Calculated properties

With r²SCAN+D3, we obtain for a-Ge–As–Te–Se (12 at.% Ge, 28 at.% As, 45.6 at.% Te and 14.4 at.% Se) (remark: a learned potential made the glass) a formation energy per atom of 0.0403 eV atom⁻¹.
Calculations on amorphous Si74Ta26 oxide with r2SCAN meta-GGA (remark: a learned potential made the glass) yield a formation energy per atom of -2.917 eV atom⁻¹.
With r²SCAN+D3, we obtain for a-Ge–Se (24 at.% Ge and 76 at.% Se) (remark: a learned potential made the glass) a formation energy per atom of -0.128 eV atom⁻¹.
With r²SCAN+D3, we obtain for a-Ge–As–Se–S (31 at.% Ge, 27 at.% As, 4.6 at.% Se and 37.4 at.% S) (remark: a learned potential made the glass) a formation energy per atom of -0.0938 eV atom⁻¹.
With r2SCAN meta-GGA, we obtain for amorphous Al50Si41La9 oxide (remark: a learned potential made the glass) a formation energy per atom of -3.089 eV atom⁻¹.
Calculations on a-Ga–Ge–Se–S (14 at.% Ga, 25 at.% Ge, 11.6 at.% Se and 49.4 at.% S) with r²SCAN+D3 (remark: a learned potential made the glass) yield a formation energy per atom of -0.400 eV atom⁻¹.
With r²SCAN+D3, we obtain for a-As–Te–Se (32 at.% As, 25.8 at.% Te and 42.2 at.% Se) (remark: a learned potential made the glass) a formation energy per atom of 0.0271 eV atom⁻¹.
Calculations on a-AlSiOx (Al:Si = 55:45) with r2SCAN meta-GGA (remark: a learned potential made the glass) yield a formation energy per atom of -2.996 eV atom⁻¹.